First-principles data

compound, case, method, remark, result
clean m-ZrO2(-111), "I atom (in I3Ti; bonded to Ti) of reacted TiI4 (split into I3Ti (on O and Zr) and I (on Zr)), coverage 0.75 per nm²", PBEsol ΔSCF on r2SCAN+rVV10 geometries, "its lab check passed, but had no case like this; other products may be lower", "EB(I 3d5/2) (adsorbate-free surface E_vac = 0, calibrated to one experimental line) 624.00 eV"
bare AlN (10-10) substrate, "I atom (bonded to Si, and to Al of the surface) of intact adsorbed SiH2I2, coverage 1.08 per nm²", PBEsol ΔSCF on r2SCAN+rVV10 geometries, "its lab check passed, but had no case like this; at best metastable, as a reacted form is lower", "EB(I 3d5/2) (adsorbate-free surface E_vac = 0, calibrated to one experimental line) 624.93 eV"
Si(100)-(2×1) with one NH2 and one H coadsorbed on each dimer in a non-alternating arrangement along the row, "I atom (in H2ISi; bonded to Si) of reacted SiH2I2 (split into H2ISi (on N) and I (with no bond to the surface)), coverage 0.85 per nm²", HSE06 ΔSCF on r2SCAN+rVV10 geometries, "its lab check passed, but had no case like this; other products may be lower", "EB(I 3d5/2) (adsorbate-free surface E_vac = 0, calibrated to one experimental line) 624.91 eV"
"p(2×2)-O/Ir(111) (0.25 ML, fcc hollow)", "I atom (bonded to Ti, and to Ir of the surface) of intact adsorbed TiI4, coverage 0.98 per nm²", PBEsol ΔSCF on r2SCAN+rVV10 geometries, "its lab check passed, but had no case like this; at best metastable, as a reacted form is lower; a bond of the surface opens", "I 3d5/2 core-level binding energy (CLBE, Fermi-level reference, aligned to one measured peak) 618.92 eV"